crystal  symmetry  system  method  remark  ⁹¹Zr quadrupole coupling constant C_Q [MHz]
monoclinic ZrO2  P21/c  vacancy-N pair (V_O–N_O), charge 0, spin 1/2, on the O site with 4 Zr at a mean 2.21 Å and the O site with 3 Zr at a mean 2.09 Å, about C1 symmetry, nucleus: Zr with 6 O at 2.04 to 2.27 Å, with the most spin  PBEsol on HSE06 geometries  not checked against measurements  -52.6